Calculated properties

CaAuIn2 (space group Cmcm, No. 63) | DFT-r2SCAN | plasma frequency 4.53 eV | rms Fermi velocity 8.10 ×10⁵ m/s | resistivity times mean free path 20.8 ×10⁻¹⁶ Ω m² | lowest plasma frequency 4.11 eV | highest plasma frequency 5.04 eV | resistivity times mean free path along best axis 17.0 ×10⁻¹⁶ Ω m²
Yb2ZnOsO6 (space group C2/m) | DFT-r2SCAN | plasma frequency 0.37 eV | rms Fermi velocity 0.22 ×10⁵ m/s | resistivity times mean free path 90.3 ×10⁻¹⁶ Ω m² | lowest plasma frequency 0.16 eV | highest plasma frequency 0.51 eV | resistivity times mean free path along best axis 52.4 ×10⁻¹⁶ Ω m²